DFT results

Sr2MnO3 (C2/c), -1% biaxial strain in the (001) plane; r2SCAN meta-GGA (remark: not the ground state); highest spin magnetic moment among all atomic sites 4.266 Bohr magnetons; strain energy per atom 1.623 meV atom⁻¹; average of the two in-plane principal stresses (tension taken as positive) -1.511 GPa
KBi2NbO6 (R3); DFT (PBEsol); mean atomic volume 15.6 Å³/atom